Simulation summary

Within r2SCAN+U, tetragonal GaCoMgO4 [P4122, tetragonal] is found to have an averaged Mg self-IFC of 221 N/m, an averaged Co self-IFC of 500 N/m, an averaged Ga self-IFC of 331 N/m and an averaged O self-IFC of 272 N/m.
Within r2SCAN meta-GGA, orthorhombic barium digermanide (BaGe2) [Pnma, orthorhombic] is found to have an averaged Ba self-IFC of 51 N/m and an averaged Ge self-IFC of 107 N/m.
eulytite (bismuth orthosilicate) was studied in r2SCAN meta-GGA, where its averaged Bi self-IFC equals 222 N/m, its averaged Si self-IFC equals 697 N/m and its averaged O self-IFC equals 264 N/m.
hexagonal CsCaCO3F [P-62m, hexagonal] was studied in r2SCAN meta-GGA, where its averaged Cs self-IFC equals 51 N/m, its averaged Ca self-IFC equals 130 N/m, its averaged C self-IFC equals 893 N/m, its averaged O self-IFC equals 378 N/m and its averaged F self-IFC equals 58 N/m.